Computed values

A substitutional manganese dopant in carbon (Fd-3m) (charge +1, spin 1, about C3v symmetry, nucleus: C with 4 C at 1.53 to 1.55 Å, 3.91 Å from the atom with the most spin, mean of 12 alike) was studied in HSE06, where its isotropic HFCC for ¹³C equals -1.30 MHz, its axial component b of the carbon-13 hyperfine tensor (A∥ = a + 2b) equals -0.16 MHz, its ∫(ρ↑ − ρ↓) dV over the atom's Voronoi cell equals -0.005 electrons and its spin-up minus spin-down p occupation in the atom's PAW sphere equals -0.004 electrons.

Boron at the carbon position neighboring phosphorus at the silicon position in 4H-carborundum (4H polytype, charge +1, spin 1/2, on the quasi-cubic site of C and the quasi-cubic site of Si, about C1 symmetry, nucleus: C with 4 Si at 1.89 to 1.91 Å, 3.07 Å from the atom with the most spin, mean of 2 alike) was studied in PBEsol on HSE06 geometries, where its isotropic HFCC for ¹³C equals 8.61 MHz, its axial component b of the carbon-13 hyperfine tensor (A∥ = a + 2b) equals 8.89 MHz and its ∫(ρ↑ − ρ↓) dV over the atom's Voronoi cell equals 0.083 electrons.